Calculated properties

We ran GW (G₀W₀@PBE) on NaRbS (space group P4/nmm) (+1% strain applied along the [001] axis) and found that its calculated direct band gap is 4.136 eV.
When AgFPbSe (space group P4/nmm) ((001) in-plane biaxial strain of -0.5%) is calculated with DFT (PBEsol), the calculated direct band gap is 1.512 eV.
When BaSrCa2Sb2O (space group I4mm) (-3.6% biaxial strain in the (001) plane, other dimensions held) is calculated with PBEsol0, the calculated direct band gap is 1.566 eV, the strain energy E_s is 32.74 meV/atom and the mean in-plane stress σ_∥ (positive = tensile) is -5.636 GPa.
We ran r2SCAN meta-GGA on cubic CdS (space group F-43m) ([001], [110] shear strain component = +4.5%) and found that its calculated direct band gap is 1.444 eV. In the lab, unstrained CdS (sphalerite, F-43m) shows a band gap of 2.4 eV.